{"formula": "alpha-Al2O3", "sg": "R-3c", "case": "substitutional osmium impurity at the aluminum site (Os_Al), charge +2, spin 3/2, about C3 symmetry, nucleus: Al with 6 O at 1.84 to 1.98 Å, 3.52 Å from the atom with the most spin, mean of 3 alike", "xc": "DD-PBE0 on HSE06 geometries", "remark": "the isotropic part lacks core polarization", "isotropic ²⁷Al hyperfine coupling a [MHz]": 1.42, "axial ²⁷Al hyperfine coupling b (A∥ = a + 2b) [MHz]": 0.60}
{"formula": "AlN", "case": "zirconium-zirconium pair (Zr_Al–Zr_Al), charge -1, spin 1/2, about Cs symmetry, nucleus: Al with 4 N at 1.87 to 1.89 Å, 2.82 Å from the atom with the most spin, mean of 2 alike", "xc": "DD-PBE0 on HSE06 geometries", "remark": "the isotropic part lacks core polarization", "isotropic ²⁷Al hyperfine coupling a [MHz]": 1.35, "axial ²⁷Al hyperfine coupling b (A∥ = a + 2b) [MHz]": 1.92}